Calculated properties

DFT (r2SCAN) run on IrV2O6 [C2/m] finished: magnetization M = 0.2 μB per atom